{"formula": "PdNi3In2", "sg": "P-6m2", "xc": "PET-OMat-S (machine-learned potential)", "elastic tensor component C44 [GPa]": 33.10}
{"formula": "rhombohedral Zr3Si3N8", "sg": "R3, no. 146", "xc": "PET-OMat-S (machine-learned potential)", "elastic tensor component C44 [GPa]": 80.95, "ν_VRH": 0.287, "aggregate compressional wave velocity VP [km s⁻¹]": 7.309, "S-wave velocity of the polycrystalline material [km s⁻¹]": 3.995, "Debye temperature from elastic wave velocities [K]": 578.6}
{"formula": "KScTi2O6", "sg": "Fm-3m", "xc": "LDA", "elastic tensor component C44 [GPa]": 89.91, "ν_VRH": 0.277, "aggregate compressional wave velocity VP [km s⁻¹]": 9.227, "S-wave velocity of the polycrystalline material [km s⁻¹]": 5.121, "Debye temperature from elastic wave velocities [K]": 764.4}
{"formula": "hexagonal HfZrN2", "sg": "P-6m2, no. 187", "xc": "PET-OMAD-S (machine-learned potential)", "elastic tensor component C44 [GPa]": 140.7, "ν_VRH": 0.237, "aggregate compressional wave velocity VP [km s⁻¹]": 6.380, "S-wave velocity of the polycrystalline material [km s⁻¹]": 3.746, "Debye temperature from elastic wave velocities [K]": 547.2}